Computed values

1. (100)-oriented GaB2As3 surface in Imm2, film thickness 3.6 Å: PET-MAD-S 1.6+D3(BJ) (machine-learned potential) γ_surf 0.9 J m⁻²
2. (10-11)-oriented Li6TeO6 surface in R-3, film thickness 15.0 Å: DFT-PBE γ_surf 0.5 J m⁻²
3. (11-20)-oriented MoSi3C4 surface in P3m1, film thickness 7.7 Å: DFT-PBEsol γ_surf 2.5 J m⁻²
4. (001)-oriented rock-salt HfN surface, film thickness 13.6 Å: DFT-PBE γ_surf 1.4 J m⁻²
5. (010)-oriented IrAgTe4 surface in P2_1/c, film thickness 13.2 Å: PET-MAD-S 1.6 (machine-learned potential) γ_surf 0.2 J m⁻²
6. (001)-oriented TiO2 surface in Pnma, film thickness 13.5 Å: DFT-PBEsol γ_surf 0.8 J m⁻²; vs experimental value: TiO2 (rutile, P42/mnm): mean surface energy = 2.2 J/m² (anhydrous surface)
7. (100)-oriented InGaSeTe surface in C2, film thickness 12.7 Å: DFT (LDA) (remark: doubtful: it includes the strain energy of another functional's geometry) γ_surf 0.2 J m⁻²
8. NaAuO2 in C2/m, (100) surface, 6.0 Å film: MACE-MPA-0 (machine-learned potential) γ_surf 0.3 J m⁻²